With DFT-r2SCAN, we obtain for ZnAgPS4 (No. 82) (remark: doubtful) a mean electron mass of 2.05 electron masses.
Calculations on the (11-20) surface of Co2NiCu (R3m) (7.4 Å film) with DFT-PBEsol yield a density of states within about 0.2 eV of the Fermi level of 0.986 states/eV per atom, a spin polarisation near the Fermi level of -63.10 % and a largest spin moment on one atom of 1.900 μB.
With DFT-r2SCAN, we obtain for Vac(In)[0] (site 3 of 4) in In4S3Se3 (No. 8) (pure-element reservoirs, 30-atom supercell) a defect formation energy of 4.36 eV.
With GAM, we obtain for a neutral Sc-on-Ir antisite in ScTiIrCo (F-43m) (32-atom cell, from the pure elements) (remark: doubtful: it includes the strain energy of another functional's geometry) a defect formation energy of 3.40 eV.
With DFT-HSE06, we obtain for NbLaNaKO5 (No. 129) a calculated band gap of 5.09 eV.
With r2SCAN+D3(BJ), we obtain for a 2D sheet of niobium disulfide (No. 160) (1 ML) an energy of formation of -1.16 eV per atom.
Calculations on Vac(O)[0] (next to 2 Zn) in ZnCdO2 (No. 65) (32-atom supercell) with DFT-r2SCAN yield a largest shift of a host atom of 0.359 Å.
Calculations on Zn(Pd) (site 2 of 5) in GaPd14Mn (No. 123) (1 out of 28) with AM05 (remark: doubtful) yield a net spin moment of the cell of 10.47 μB.
Experiment gives V3Sn (Pm-3n) a band gap of 0 eV (A15, a metal, no gap). With DFT-r2SCAN, we obtain for A15 V3Sn (Pm-3n) a calculated band gap of 0.00 eV.
Calculations on the RhTaZr2 (110) surface (No. 123) (9.3 Å thick) with r2SCAN+rVV10 yield a surface energy of 2.17 J/m².
With DFT-PBEsol, we obtain for Ca substituting for Ru in RuO2 (P42/mnm) (1 in 8) a density of states within about 0.4 eV of the Fermi level of 0.593 states/eV per atom.
With DFT-PBEsol, we obtain for Al(Ru)[0] (site 1 of 2) in Al6Co3RhRu2 (No. 6) (pure-element reservoirs, 36-atom supercell) a defect formation energy of 1.25 eV.
Calculations on PtNi2Rh21 (No. 71) with PET-OMat-S (machine-learned potential) yield a volume of 13.9 Å³ per atom.
Calculations on P(C) (site 1 of 3) in ZrHfCN (No. 156) (16.7% P-doped) with DFT-PBEsol yield a density of states within about 0.4 eV of the Fermi level of 0.256 states/eV per atom.
Calculations on BiAu5S4 (No. 2) with PET-MAD-S 1.6 (machine-learned potential) (remark: without LO-TO splitting) yield a top optical phonon of 345 cm⁻¹.
With r2SCAN+rVV10, we obtain for Li(Cu) in L12 Cu3Pt (1 out of 24) a substitution energy of -0.44 eV.